First-principles data

SevenNet-l3i5 (machine-learned potential) gives Pb5CdS4Se2 [C2/m] a lowest q = 0 optical phonon frequency ν_opt (minus sign if imaginary) of -25.90 cm^-1.
GFN1-xTB (tight binding) gives Ti₄CN₃ [No. 166] an average volume per atom of 9.4 Å^3/atom.
PBE gives CuLiH₂ [No. 123] an average volume per atom of 7.3 Å^3/atom.
r2SCAN predicts that B82 InNi₂ (pressurized to 4 GPa) has a mean density of states in a window of roughly ±0.2 eV centred on E_F of 0.632 states/eV per atom.